Calculations on La4 Ru1 Sn2 (C2/m) with r2SCAN meta-GGA yield an elastic stiffness constant C11 of 70.9 GPa, an elastic stiffness constant C12 of 34.1 GPa, an elastic stiffness constant C13 of 32.5 GPa, an elastic stiffness constant C22 of 92.1 GPa, an elastic stiffness constant C23 of 50.4 GPa and an elastic stiffness constant C33 of 92.9 GPa.
With r2SCAN+rVV10, we obtain for C8H24Cu5N34 (P-1) an elastic stiffness constant C45 of -1.6 GPa, an elastic stiffness constant C46 of 0.6 GPa and an elastic stiffness constant C56 of -0.7 GPa.
With r2SCAN meta-GGA, we obtain for Au1 Cu6 Zn5 (Immm) an elastic stiffness constant C11 of 200 GPa, an elastic stiffness constant C12 of 138 GPa, an elastic stiffness constant C13 of 83.1 GPa, an elastic stiffness constant C22 of 143 GPa, an elastic stiffness constant C23 of 136 GPa and an elastic stiffness constant C33 of 199 GPa.
With r2SCAN meta-GGA, we obtain for monoclinic aluminum niobate (C2/m) an elastic stiffness constant C44 of 69.2 GPa, an elastic stiffness constant C55 of 73.9 GPa, an elastic stiffness constant C66 of 64.0 GPa, an elastic stiffness constant C15 of -3.1 GPa, an elastic stiffness constant C25 of -13.7 GPa and an elastic stiffness constant C35 of 3.1 GPa.
With r2SCAN meta-GGA, we obtain for Y2AuSi2 (C2/m) an elastic stiffness constant C11 of 174 GPa, an elastic stiffness constant C12 of 75.5 GPa, an elastic stiffness constant C13 of 55.0 GPa, an elastic stiffness constant C22 of 184 GPa, an elastic stiffness constant C23 of 58.4 GPa and an elastic stiffness constant C33 of 179 GPa.
With r2SCAN meta-GGA, we obtain for Cu1 Ga4 Mg2 Ni1 (Amm2) an elastic stiffness constant C11 of 139 GPa, an elastic stiffness constant C12 of 74.4 GPa, an elastic stiffness constant C13 of 57.4 GPa, an elastic stiffness constant C22 of 160 GPa, an elastic stiffness constant C23 of 49.4 GPa and an elastic stiffness constant C33 of 159 GPa.
Calculations on henmilite (Ca2Cu[B(OH)4]2(OH)4) with r2SCAN meta-GGA yield an elastic stiffness constant C11 of 72.0 GPa, an elastic stiffness constant C12 of 27.0 GPa, an elastic stiffness constant C13 of 29.4 GPa, an elastic stiffness constant C22 of 73.2 GPa, an elastic stiffness constant C23 of 29.8 GPa and an elastic stiffness constant C33 of 76.7 GPa.
With r2SCAN+rVV10, we obtain for Ba2 Se3 Zn1 (Pnma) an elastic stiffness constant C44 of 24.1 GPa, an elastic stiffness constant C55 of 26.0 GPa and an elastic stiffness constant C66 of 31.1 GPa.